Computed values

Formula & Symmetry & System & Method & Remark & Result \\
\hline
tetragonal platinum aluminum germanide PtAl4Ge (101) & P4/mmm & 6.9 Å thick layer & HISS+SOC & doubtful: it includes the strain energy of another functional's geometry & surface energy γ 1.01 J m⁻² \\
Ba7Ca & Fm-3m & - & r2SCAN & - & a-axis length 12.66 Å \\
La3Fe2Cu2Si4 & Immm & neutral Fe vacancy, 33-atom cell, from the pure elements & SevenNet-l3i5 (machine-learned potential) & - & formation energy E_f 0.90 eV \\
trigonal CdHgSSe (11-20) & P3m1 & 4.2 Å thick layer & r2SCAN & - & electron affinity (EA) 3.85 eV \\